First-principles data

[DD-r2SCANH] MgGa2SiN4 (I-42m): theoretical smallest direct gap = 5.104 eV